formula  case  theory  remark  shortest Pb–S bond length for 5-coordinate Pb [angstrom]  longest Pb-S distance for 5-coordinate Pb [angstrom]  shortest Sn–S bond length for 5-coordinate Sn [angstrom]  longest Sn-S distance for 5-coordinate Sn [angstrom]
an SnS-type monolayer of PbSnS2 (Sn and S above, Pb and S below)  relaxed from a polar start  r2SCAN+rVV10  not checked against measurements  2.64  3.10  2.58  3.23